Calculated properties

Within B2GP-PLYP-D3(BJ)//ωB97X-D3(BJ), dissociative electron attachment to gas-phase SbCl2I yielding SbCl2⁻ + I (remark: not checked against measurements; a ground state's spin is unsure) is found to have a thermochemical threshold energy at 0 K of 0.35 eV.

lone Zn atom on a substrate-free pristine 1H-MoTe2 single layer (at the transition state for passing through) was studied in r2SCAN+rVV10, where its deformation energy of the sheet equals 2.27 eV.

Within r2SCAN+rVV10, a free-standing (100) film of 3 cation layers cut from body-centred tetragonal (P42/mnm) GaN (indexed on a 5.5 × 5.5 × 3.2 Å cell, bare) (remark: not checked against measurements) is found to have a mean bond length in cation layer 1 (counted from the surface, mean of both faces) of 1.892 Å and a mean bond length in cation layer 2 (counted from the surface, mean of both faces) of 1.934 Å.

Within rev-vdW-DF2//r2SCAN+rVV10, the reaction [S]* + Ru(EtCp)2 → EtCp* + [S]Ru(EtCp) (Ru(EtCp)2 = bis(ethylcyclopentadienyl)ruthenium) at a full inhibitor layer of benzenethiol (bound by PhSH → C6H5* + S* + ½ H2; 1.9 per nm²) on clean Ru(0001) surface (1.57 nm² cell) (remark: not checked against measurements; from a constrained structure, not a true saddle) is found to have a transition-state energy (relative to the separated reactants) of 1.99 eV and an activation barrier (from the adsorbed state) of 2.76 eV.